Calculated properties

amorphous SiO2 with 4.1 OH per nm², reaction [C6H5O]* + Ru(EtCp)2 → EtCp* + [C6H5O]Ru(EtCp) (Ru(EtCp)2 = bis(ethylcyclopentadienyl)ruthenium) at a full inhibitor layer of phenol (bound by phenol + OH* → C6H5O* + H2O; 4.1 per nm²), less one molecule per cell,, 1.45 nm² cell / optB88-vdW//r²SCAN+rVV10 (remark: not checked against measurements; from a constrained structure, not a true saddle; one patch of a glass that a learned potential made; the slab has a lower form) / transition-state energy (relative to the separated reactants) 3.36 eV / activation barrier (from the adsorbed state) 4.50 eV
clean W(110), reaction MoO2Br2 → MoO2Br2* (between the inhibitors) at a full inhibitor layer of butanethiol (bound by BuSH → C4H9S* + ½ H2; 6.1 per nm²), less one molecule per cell,, 1.48 nm² cell / r²SCAN+rVV10 (remark: not checked against measurements; the adsorbed precursor is ionized, so this holds only at about one per cell; the inhibitors move aside, over an unknown barrier; the reference layer relaxed to a lower form; the top may be a constrained point on the way into the layer) / activation barrier (from the adsorbed state) 0.57 eV